Within DFT-r2SCAN, a SrAgAs(112̄0) slab in P6₃/mmc (film 6.7 angstroms in thickness) is found to have an E_vac − E_CBM of 3.9 eV.

a Sc₂InN₃(101̄0) slab in P3̄m1 (film 11.2 angstroms in thickness) was studied in DFT-PBE, where its computed electronic band gap equals 0.3 eV.

Within vdW-DF2, a neutral Se vacancy in a sheet of Mo3Se2S4 (36-atom cell, from the pure elements) (remark: doubtful: it includes the strain energy of another functional's geometry) is found to have a ΔEf of 1.5 eV.

Within optB88-vdW, Vac_O⁰ (site 8 of 8) in Ga₂NbSbO₈ in Cm (36-site supercell, all Δμ = 0 relative to the elemental phases) (remark: doubtful: it includes the strain energy of another functional's geometry) is found to have a ΔEf of 5.2 eV.

Bi2Sb2Se3Te3 in Cm was studied in PET-OMat-S (machine-learned potential), where its formation energy equals -0.2 eV/atom.

FeNiB₂ in Pmn2₁ was studied in DFT (LDA) (remark: doubtful: it includes the strain energy of another functional's geometry), where its formation energy equals -0.4 eV/atom.

Within MACE-MPA-0 (machine-learned potential), BaPbZrNbO₆ in I4/mmm is found to have a volume of 15 Å³ per atom.

a Mg₃P₂(112̄0) slab in P3̄m1 (film 10.3 angstroms in thickness) was studied in PBE0@PBE, where its E_vac − E_CBM equals 3.0 eV.

SnPb₃S₄ in Pm3̄m was studied in DFT-r2SCAN, where its highest Γ-point phonon frequency of the simulation cell equals 112.8 cm^-1.

an AgCuIn₄(1 1 0) slab in Cmme (film 4.7 angstroms in thickness) was studied in PET-OMat-S (machine-learned potential), where its surface energy per unit area equals 0.5 J m⁻².

Se substituting for Cl (next to 1 Mg and 2 Zn) in a sheet of Mg2ZnCl6 (1 in 18) was studied in HSE06@PBE (remark: doubtful), where its E_vac − E_CBM equals 6.3 eV.

spinel CdIn2O4 in Fd-3m was studied in DFT-PBE, where its computed largest energy gap near the Fermi level equals 1.084 eV and its computed E_LUMO − E_HOMO equals 1.084 eV.